DFT results

With DFT (LDA), we obtain for an α-In2Se3-type monolayer of Ga2S3 at the transition state of uniform polarization reversal (the polar form is taken with its fourfold metal below and sixfold above, doped by two symmetric gates, carriers at 300 K, atoms held fixed) (remark: not checked against measurements) an electronic free energy relative to its polar form with 10×10¹³ holes per cm² of 152.79 meV per 5-atom cell, an electronic free energy relative to its polar form with 3×10¹³ holes per cm² of 133.48 meV per 5-atom cell, an electronic free energy relative to its polar form with 1×10¹³ holes per cm² of 129.72 meV per 5-atom cell, an electronic free energy relative to its polar form with no carriers of 128.21 meV per 5-atom cell, an electronic free energy relative to its polar form with 1×10¹³ electrons per cm² of 122.41 meV per 5-atom cell and an electronic free energy relative to its polar form with 3×10¹³ electrons per cm² of 111.22 meV per 5-atom cell.

With DFT-PBEsol, we obtain for an α-In2Se3-type monolayer of In2S3 at the transition state of uniform polarization reversal (the polar form is taken with its fourfold metal below and sixfold above, doped by two symmetric gates, carriers at 300 K, atoms held fixed) (remark: not checked against measurements) an electronic free energy relative to its polar form with 10×10¹³ holes per cm² of 49.90 meV per 5-atom cell, an electronic free energy relative to its polar form with 3×10¹³ holes per cm² of 35.51 meV per 5-atom cell, an electronic free energy relative to its polar form with 1×10¹³ holes per cm² of 31.60 meV per 5-atom cell, an electronic free energy relative to its polar form with no carriers of 29.75 meV per 5-atom cell, an electronic free energy relative to its polar form with 1×10¹³ electrons per cm² of 31.37 meV per 5-atom cell and an electronic free energy relative to its polar form with 3×10¹³ electrons per cm² of 34.54 meV per 5-atom cell.